Calculations on oxygen on the chlorine site in AgCl (#166) (1-in-16 doping, with +2.4% equibiaxial strain parallel to (111)) with DFT-PBEsol yield a mean distance from the doped site to its 6 nearest neighbours of 2.427 Å and a change in volume per atom of -1.486 %.

Calculations on the (010) surface plane of GaNbO$_{4}$ (#65) (6.7 Å thick) with DFT-PBE (remark: doubtful: it includes the strain energy of another functional's geometry) yield a surface energy of 0.08 J/m2.

Calculations on the (0001) surface plane of Mn$_{3}$Sn (#194) (6.4 Å thick) with DFT-PBE yield a work function of 4.41 eV.

With DFT-PBEsol, we obtain for the (10$\bar{1}$0) surface plane of Zr$_{2}$NbN$_{3}$ (#164) (5.6 Å thick) (remark: doubtful: it includes the strain energy of another functional's geometry) a surface energy of 2.74 J/m2.

Calculations on Ta$_{3}$W$_{2}$C$_{5}$ (#71) with DFT-r2SCAN yield a density of states within about 0.4 eV of the Fermi level of 0.376 states/eV per atom.

Calculations on aluminum on the germanium site in SnGeCSi$_{5}$ (#1) (1 in every 4 substituted) with DFT-PBEsol yield a substitution energy of 0.19 eV.

Calculations on a neutral boron interstitial in ordered Sn$_{0.5}$Ge$_{0.5}$ (#164) (36-atom supercell, Ge-rich conditions) with DFT (LDA) (remark: doubtful) yield a defect formation energy of 1.01 eV.

Calculations on sulfur on the nitrogen site (site 1 of 4) in alpha-Ge$_{3}$N$_{4}$ (1 in every 16 substituted) with DFT-PBEsol yield a lattice constant a of 8.396 Å, a lattice constant c of 6.099 Å, a mean distance from the doped site to its 3 nearest neighbours of 2.239 Å and a change in volume per atom of 6.102 %.